Calculated properties

formula & symmetry & system & functional & remark & surface energy σ [J/m²] \\
\hline
In5Te3 & Cmcm & (112) slab & r²SCAN+rVV10 & - & 0.33 \\
SrAl2O4 & P2_1/c & (100) slab & DFT (r2SCAN) & - & 1.28 \\
Zr3Rh5 & Cmcm & (113) slab & DFT (r2SCAN) & - & 2.09 \\
CsCdIn3 & I4mm & (001) slab & r²SCAN+rVV10 & - & 0.55 \\
Zr4BN & Imma & (110) slab & DFT (r2SCAN) & - & 1.72 \\
Rb3Se2S & P-62m & (10-10) slab & DFT (r2SCAN) & - & 0.32 \\
NbW4 & R-3m & (12-35) surface & DFT (r2SCAN) & - & 3.56 \\
wurtzite-derived orthorhombic ZnSnN2 & Pna2_1 & (110) slab & DFT (r2SCAN) & may be polar & 1.60 \\